Within ωB97M-V//r²SCAN+rVV10, AlCl3/a-Ta2O5 with 4.7 surface OH groups per nm² (adsorbed without dissociation, 0.79/nm²) (remark: not checked against measurements; partly dissociated, with a bond stretched by over 18%; one small patch, and a learned potential made the glass; counts from the monomer, though the vapour can be largely dimers; the surface is metastable, as it has a lower form) is found to have an adsorption energy (negative if bound) of -2.67 eV.
Within rev-vdW-DF2//r²SCAN+rVV10, H2S on the fluorinated rutile GeO2(110) surface carrying 5.6 terminal and 5.6 bridging F atoms per nm² (adsorbed without dissociation, 0.93/nm²) (remark: not checked against measurements; depends on the slab's thickness) is found to have an adsorption energy (negative if bound) of -0.36 eV.
SiH2I2 on the Si-terminated (10-12) surface of NbSi2 was studied in rev-vdW-DF2 (remark: this method missed its lab check; an adsorbate has partly split; some starts fell apart, so it may be short-lived), where its adsorption energy E_ads (negative = bound) equals -1.57 eV and its formation energy relative to HI(g), SiH4(g) and H2(g) equals -2.90 eV.
Within r²SCAN+rVV10, HI on an otherwise clean Cu(111) surface (adsorbed without dissociation, 1.14/nm²) (remark: this method missed its lab check; at best metastable, as a reacted form is lower in r2SCAN+rVV10) is found to have an adsorption energy (negative if bound) of -0.44 eV.
Within vdW-DF2, tricarbonyl(2,3-dimethylbutadiene)ruthenium adsorbed on Ru(0001), with a full layer of H in fcc hollows (adsorbed without dissociation, 0.99/nm²) (remark: not checked against measurements) is found to have an adsorption energy (negative if bound) of -0.53 eV.
HCl on an otherwise clean Mo(110) surface (adsorbed without dissociation, 0.89/nm²) was studied in rev-vdW-DF2 (remark: the same calculation in r2SCAN+rVV10 missed its lab check; at best metastable, as a reacted form is lower in r2SCAN+rVV10), where its adsorption energy (negative if bound) equals -0.36 eV.
Zr(NMe2)4 adsorbed on Si(100)-(2×1), with one F on each dimer atom (coverage 0.85 per nm², intact) was studied in HSE06-D3//r²SCAN+rVV10 (remark: not checked against measurements; at best metastable, as a reacted form is lower in r2SCAN+rVV10), where its adsorption energy (negative if bound) equals -1.44 eV.
Within rev-vdW-DF2, (2,4-dimethylpentadienyl)(ethylcyclopentadienyl)ruthenium adsorbed on bare W(110) (adsorbed without dissociation, 0.88/nm²) (remark: the same calculation in r2SCAN+rVV10 missed its lab check; partly dissociated, with a bond stretched by over 18%) is found to have an adsorption energy (negative if bound) of -3.41 eV.
H2S on F/H-terminated AlN(10-10) (one F atop every surface Al, one H atop every surface N) (adsorbed without dissociation, 1.08/nm²) was studied in HSE06-D3//r²SCAN+rVV10 (remark: not checked against measurements), where its adsorption energy (negative if bound) equals -0.51 eV.
SiMe2(NMe2)2 adsorbed on bare Co(0001) (coverage 1.19 per nm², intact) was studied in rev-vdW-DF2 (remark: the same calculation in r2SCAN+rVV10 missed its lab check), where its adsorption energy (negative if bound) equals -1.12 eV.
O2/aminated m-HfO2(001) (3.8 μ-NH2 and 3.8 μ-OH per nm²) (adsorbed without dissociation, 0.95/nm²) was studied in ωB97M-V//r²SCAN+rVV10 (remark: not checked against measurements; the surface is metastable, as it has a lower form), where its adsorption energy (negative if bound) equals -0.19 eV.
Within vdW-DF2, B2H6 adsorbed on TiN(111) with O occupying all sites of the next N layer (adsorbed without dissociation, 1.08/nm²) (remark: not checked against measurements; an idealized termination) is found to have an adsorption energy (negative if bound) of -0.24 eV.
atomic F adsorbed on chlorinated rutile TiO2(110), with 2.6 terminal Cl and 2.6 bridging Cl per nm² (adsorbate surface density 0.87 × 10¹⁸ m⁻²) was studied in RPBE-D3//r²SCAN+rVV10 (remark: not checked against measurements; depends on the slab's thickness; a bond of the surface opens), where its adsorption energy (negative if bound) equals -2.99 eV and its adsorption energy referenced to half a gas-phase F2 molecule equals -2.01 eV.
Within r²SCAN+rVV10//rev-vdW-DF2, C2H4 on Al-terminated θ-CuAl2(001) (remark: the same calculation in rev-vdW-DF2 missed its lab check) is found to have an adsorption energy E_ads (negative = bound) of -1.44 eV and a formation energy with CH4(g) and H2(g) as reference states of 1.18 eV.
SiH4 adsorbed on a silicon-terminated C54 TiSi2(111) surface already carrying 4.4 CH3CH(CH3)O per square nanometer (A = 1.36 nm²) was studied in RPBE//rev-vdW-DF2 (remark: the same calculation in rev-vdW-DF2 missed its lab check on clean surfaces; the surface itself rearranges; the layer rearranges into a lower form than its reference; an adsorbed state may be short-lived; it may split as it lands; the search may have missed a lower arrangement of the layer), where its adsorption energy E_ads (negative = bound) equals 0.07 eV.
Within RPBE-D3//r²SCAN+rVV10, SiH4 on pristine rutile-type SnO2(110) (adsorbed without dissociation, 0.78/nm²) (remark: not checked against measurements; depends on the slab's thickness; at best metastable, as a reacted form is lower in r2SCAN+rVV10) is found to have an adsorption energy (negative if bound) of -0.42 eV.
AlHBr2 on the Al-terminated (110) surface of Al3Ti was studied in rev-vdW-DF2 (remark: this method missed its lab check), where its adsorption energy E_ads (negative = bound) equals -2.12 eV and its formation energy referenced to solid Al and gas-phase HBr and H2 equals -3.76 eV.
Within HSE06-D3//r²SCAN+rVV10, Pt(MeCp)Me3 adsorbed on hydroxylated α-Al2O3(0001), with 15.3 bridging OH per nm² (adsorbed without dissociation, 0.73/nm²) (remark: not checked against measurements) is found to have an adsorption energy (negative if bound) of -0.90 eV.
Within ωB97M-V//r²SCAN+rVV10, HfCl4 on hydroxylated bixbyite Y2O3(111) with 3.1 bridging OH per nm² (adsorbed without dissociation, 0.52/nm²) (remark: not checked against measurements; at best metastable, as a reacted form is lower in r2SCAN+rVV10; a bond of the surface opens) is found to have an adsorption energy (negative if bound) of -3.76 eV.
SiHCl3/α-quartz SiO2(0001) (bare, Si–O–Si-terminated) (adsorbed without dissociation, 0.70/nm²) was studied in rev-vdW-DF2//r²SCAN+rVV10 (remark: not checked against measurements), where its adsorption energy (negative if bound) equals -0.30 eV.
N2H4 adsorbate on a bare m-ZrO2(-111) slab (adsorbed without dissociation, 0.75/nm²) was studied in HSE06-D3//r²SCAN+rVV10, where its adsorption energy (negative if bound) equals -1.86 eV.
Within r²SCAN+rVV10//rev-vdW-DF2, CH3CH2CH3 adsorbed on N-terminated ε-TaN(10-11) (remark: the same calculation in rev-vdW-DF2 missed its lab check) is found to have an adsorption energy E_ads (negative = bound) of -0.81 eV and a formation energy with CH4(g) and H2(g) as reference states of 0.70 eV.
adsorbed BCl3 on clean Cu2O(111) (adsorbed without dissociation, 0.81/nm²) was studied in RPBE-D3//r²SCAN+rVV10 (remark: not checked against measurements; the surface is metastable, as it has a lower form), where its adsorption energy (negative if bound) equals -2.22 eV.
SiH3N(C(CH3)(NCH3))(CH3) adsorbed on Co/Si-terminated CoSi(100) was studied in rev-vdW-DF2 (remark: this method missed its lab check; some starts fell apart, so it may be short-lived), where its adsorption energy E_ads (negative = bound) equals -2.73 eV and its formation energy (gas-phase reference states: CH4, NH3, SiH4, H2) equals 1.54 eV.